First-principles data

We ran DFT (PBEsol) on Si3GeC6 in Cm (-1.5% biaxial strain in the (100) plane) (remark: without LO-TO splitting) and found that its top zone-centre optical mode is 966 1/cm.

When Ga2In2PSb3 in P3m1 is calculated with DFT (r2SCAN), the average volume per atom is 30 Å³ per atom.